[rev-vdW-DF2] VHfS3Te (P3m1): DOS near E_F (about ±0.2 eV) = 0.439 states/eV per atom, spin polarization around the Fermi energy = 64.60 %, maximum spin magnetic moment on a single atom = 1.131 μ_B
[DFT-HSE06] ZnPd2Au5 (I4/mmm): DOS near E_F (about ±0.2 eV) = 0.255 states/eV per atom
[DFT-HSE06] RhNiCo2W2 (C2): DOS near E_F (about ±0.2 eV) = 0.541 states/eV per atom
[DFT-r2SCAN] Ir6CrMo (P4/mmm), -4.5% uniaxial strain along [100], other dimensions held: DOS near E_F (about ±0.2 eV) = 0.572 states/eV per atom, spin polarization around the Fermi energy = 44.20 %, maximum spin magnetic moment on a single atom = 2.681 μ_B